Simulation summary

Cu₂CdGeTeS₃ (Cm) / HSE06 / calculated band gap: 1.20 eV
Ti4Mn3Fe3Ni2 (P-6m2) / r²SCAN / density: 6.50 g/cm3 / ΔE vs. competing phases: 48 meV per atom / cohesive energy (E_coh): 4.51 eV per atom / N(E_F): 0.62 per eV per atom